Simulation summary

[LDA] TiSnS₂Se₂ (space group C2/m), nanosheet, 2-layer slab: work function φ = 6.00 eV
[PBEsol] NbO₂ (space group C2/m), (001) slab, 18.9 Å slab: work function φ = 2.69 eV
[vdW-DF-cx] LaAu₃ (space group P6₃/mmc), (0001) slab, 4.7 Å slab: work function φ = 3.91 eV
[PBEsol] CoMnP₂, (010) thin film, ~10 Å thick, indexed on the ordered crystal's axes, outermost P replaced by As: work function φ = 4.69 eV
[PBE+D3(BJ)] RuFeCTe (space group Pmn2₁), nanosheet, 1-layer: work function φ = 4.16 eV
[LDA] Hf₂CN (space group R-3m), (10-10) slab, 3.7 Å slab: work function φ = 3.89 eV
[PBE] MnFeCo₂ (space group Immm), (010) slab, 6.1 Å slab: work function φ = 4.78 eV
[WC] TaVC₂ (space group P4/mmm), (110) slab, 6.5 Å slab: work function φ = 3.83 eV
[LDA] FeTeS (space group P2₁/c), (001) slab, 8.9 Å slab (remark: doubtful): work function φ = 4.87 eV
[r2SCAN] PdAuCuSn₂ (space group P3m1), (11-20) slab, 8.9 Å slab: work function φ = 4.56 eV
[PBE] PdNiGe (space group P3m1), (11-20) slab, 8.1 Å slab: work function φ = 4.78 eV
[r2SCAN] epsilon-Ti₂N, (001) slab, 4.6 Å slab: work function φ = 3.44 eV
[LDA] Ir₂Pd₂GeSi (space group P3m1), (11-20) slab, 8.2 Å slab: work function φ = 5.02 eV
[r2SCAN+D3(BJ)] IrO₂ (space group P4₂/mnm), (100) slab, 9.1 Å slab: work function φ = 6.12 eV
[PBE] L12 MnNi3 (space group Pm-3m), (111) surface, 6.1 Å film: work function φ = 4.69 eV
[LDA] Co₃Ni₂Si₁₀ (space group C2/m), (100) slab, 10.8 Å slab: work function φ = 5.15 eV
[PBE] LaPt₂GeSi, (010) thin film, ~11 Å thick ({100} of the parent tetragonal lattice): work function φ = 3.99 eV
[PBE] TaGeSi (space group P3₂12), (0001) slab, 8.9 Å slab: work function φ = 4.29 eV
[PW91] WMo₂ (space group Fmmm), (001) slab, 20.0 Å slab: work function φ = 4.15 eV
[PBE] Ag₂PdO₂ (space group Immm), (010) slab, 4.6 Å slab: work function φ = 5.03 eV
[WC] W₃Re (space group Immm), (010) slab, 6.6 Å slab: work function φ = 5.08 eV
[PBE] NbWS₂Se₂, As_Se center (next to 2 Nb and 1 W) in a sheet, doped with 25% arsenic, biaxially strained in-plane by +1.6% (remark: doubtful): work function φ = 5.51 eV
[PBE] Pd₂Au₃, (100) thin film, ~8 Å thick ({211} of the parent cubic lattice), outermost Pd replaced by Ag: work function φ = 4.49 eV
[PBEsol] Ni2Ge (space group P63/mmc), (11-20) surface, 4.0 Å film: work function φ = 4.85 eV
[PBE] MnIrB₄ (space group Pmm2), (110) slab, 9.7 Å slab (remark: doubtful): work function φ = 5.22 eV
[PBEsol] TaMoS₄, Fe_Mo center in a sheet, x_Fe = 25% (remark: doubtful): work function φ = 5.79 eV
[AM05] Ta₂WSi₆ (space group C222), (001) slab, 6.5 Å slab: work function φ = 3.92 eV
[PBE] La₂AuZn (space group P4/mmm), (110) slab, 8.0 Å slab: work function φ = 3.08 eV
[PBEsol] BaMg₂, (10-10) thin film, approximately 11 Å thick, with Cd on the outermost Mg sites: work function φ = 2.39 eV
[LDA] MnFeSSe (space group Pmm2), sheet, 1 layer (remark: doubtful): work function φ = 4.60 eV
[vdW-DF-cx] B2 CoAl (space group Pm-3m), (110) slab, 8.0 Å slab: work function φ = 4.99 eV
[PBE+D3(BJ)] MoReS₄ (space group Pm), nanosheet, 2-layer slab: work function φ = 4.41 eV